First-principles data

compound & space group & system & method & ionization energy [eV] & measured \\
\hline
AuAlS2 & R-3m & (11-20) surface, 12.3 Å film & PBEsol & 5.88 & - \\
Cd4SnS3Te2 & R3m & (11-20) surface, 4.1 Å film & r2SCAN & 5.65 & - \\
BaMg₂Bi₂ & I4/mmm & (101) face, 17.6 Å film & mBEEF & 4.51 & - \\
Ag₃AuS₂ & Ibam & (010) face, 12.7 Å film & MS1 & 4.85 & - \\
AuBiTe & P2₁3 & (001) face, 10.3 Å film & r2SCAN & 4.55 & - \\
zinc cyanamide & R3̄m & (112̄0) face, 9.7 Å film & LDA & 5.88 & - \\
KLiTlSb & R3m & (112̄0) face, 4.7 Å film & PBEsol & 3.80 & - \\
ScSiSe3 & R-3 & sheet, 4 layers & rMS-RPBEl & 6.13 & - \\
Ga4AlPSb4 & R3m & (11-20) surface, 6.4 Å film & LDA & 5.01 & - \\
CaBi₂F₈ & - & thin (100)-oriented layer, about 8 Å thick (on the ordered crystal's own axes), with H for the outermost F & r2SCAN & 6.10 & - \\
mercury sulfide & Pmn2₁ & (100) face, 9.6 Å film & PBEsol & 5.36 & HgS (phase not stated): ionisation energy = 5.9 eV (photoelectric threshold) \\
ordered CdS₀.₆Se₀.₄ & Cm & (010) face, 6.3 Å film & PBEsol & 5.76 & - \\